{"compound": "Cu2CdSnSe3S", "space_group": "Cm", "method": "r²SCAN+rVV10", "formation energy per atom [eV/atom]": -0.5}
{"compound": "InGa3N4", "space_group": "Cm", "method": "HSE", "formation energy per atom [eV/atom]": -0.3}
{"compound": "Zr3Bi", "space_group": "I-4", "method": "r²SCAN", "formation energy per atom [eV/atom]": -0.3}
{"compound": "La2GeTe4", "space_group": "I-42d", "method": "r²SCAN+rVV10", "formation energy per atom [eV/atom]": -1.2}
{"compound": "CdBi2", "space_group": "I4122", "method": "r²SCAN+rVV10", "formation energy per atom [eV/atom]": 0.1}
{"compound": "Y3BeGe2", "space_group": "Pnma", "method": "r²SCAN+rVV10", "formation energy per atom [eV/atom]": -0.8}
{"compound": "MgAlAsSe", "space_group": "R3m", "method": "r²SCAN", "formation energy per atom [eV/atom]": -1.0}
{"compound": "Nd5AsSe4", "space_group": "Immm", "method": "r²SCAN", "formation energy per atom [eV/atom]": -2.1}
{"compound": "In2GeTe", "space_group": "I-42d", "method": "r²SCAN+rVV10", "formation energy per atom [eV/atom]": -0.2}
{"compound": "Er2ZnGe3", "space_group": "Fmmm", "method": "r²SCAN", "formation energy per atom [eV/atom]": -0.6}
{"compound": "BaV2O6", "space_group": "Pbcn", "expt.": "BaV2O6 (C222): formation enthalpy -2282 kJ/mol (298 K)", "method": "r²SCAN", "formation energy per atom [eV/atom]": -2.8}
{"compound": "Ta5W", "space_group": "C2/m", "method": "r²SCAN", "formation energy per atom [eV/atom]": 0.0}
{"compound": "HfTa3C4", "space_group": "Cmmm", "method": "r²SCAN", "formation energy per atom [eV/atom]": -0.8}
{"compound": "Ta2V2CN", "space_group": "Cm", "method": "r²SCAN", "formation energy per atom [eV/atom]": -0.8}
{"compound": "AcB6", "space_group": "Pm-3m", "method": "r²SCAN", "formation energy per atom [eV/atom]": -0.6}
{"compound": "Er4UC4", "space_group": "C2/m", "method": "r²SCAN", "formation energy per atom [eV/atom]": -0.5}